DFT results

formula  system  functional  ⁶⁹Ga quadrupole coupling constant [MHz]  spin density integrated over the atom's Voronoi cell [electrons]
gallium nitride (GaN)  F–Ca complex ($\mathrm{F_{i}}$–$\mathrm{Ca_{Ga}}$), charge -1, spin 1/2, about C1 symmetry, nucleus: Ga with 4 N at 1.89 to 1.94 Å, 1.89 Å from the atom with the most spin  PBEsol on HSE06 geometries  17.1  0.003
monoclinic Ga$_2$O$_3$  Li–Hf complex ($\mathrm{Li_{Ga}}$–$\mathrm{Hf_{Ga}}$), charge 0, spin 1/2, on the Ga site with 6 O at a mean 2.00 Å and the Ga site with 6 O at a mean 2.00 Å, about C1 symmetry, nucleus: Ga with 6 O at 1.93 to 2.06 Å, 2.06 Å from the atom with the most spin  DD-PBE0 on HSE06 geometries  19.9  -0.006